At the HSE06+D3(BJ) level, CuC2N3 (Cmcm) (strained +1.2% in shear between [001] and [100]) shows a calculated smallest direct gap of 3.604 eV and a median energy of the optical transitions of 6.981 eV.